Computed values

1. GaAs (gallium arsenide): DD-r²SCANH with spin-orbit coupling calculated bandgap 1.24 eV [measured: band gap 1.43 eV (sphalerite, at Γ)]
2. K6Si2H5S4F [C2]: r2SCAN depth of the hole polaron level 1.80 eV, self-trapping energy of the hole polaron 0.83 eV